Simulation summary

Crystal & Symmetry & Case & Method & Remark & Result \\
\hline
HfZrS2Se2 & - & Te substituting for S (next to 2 Hf and 1 Zr) in a sheet, 1 in 12 & DFT (r2SCAN) & - & substitution energy 1.24 eV \\
HfTaC2 (100) & P4/nmm & 6.4 Å film & HSE12s & - & density of states within about 0.2 eV of the Fermi level 0.361 states/eV per atom \\
Sb2Se2Te & R-3m & substitutional P on the Sb site, 1 in 14 & rVV10 & - & substitution energy 0.73 eV \\
MgAu6Zn5 & C2/m & neutral C interstitial, 24-atom cell & DFT (r2SCAN) & - & largest shift of a host atom 0.579 Å \\
Ba3Si2As4 (001) & C2/c & 12.9 Å film & hybrid DFT (HSE06) & - & electron affinity 2.69 eV \\
BaTiSe3 & P3m1 & - & DFT (LDA) & doubtful: it includes the strain energy of another functional's geometry & formation energy -1.25 eV per atom \\
MgZnGa4O8 & C2/m & neutral O self-interstitial, 28-atom cell, from the pure elements & DFT (r2SCAN) & - & formation energy 2.59 eV \\
Ca2MgZn4Al3 & P-4m2 & neutral Zn vacancy (site 1 of 3), 30-atom cell, from the pure elements & PET-OMAD-S (machine-learned potential) & - & formation energy 0.99 eV \\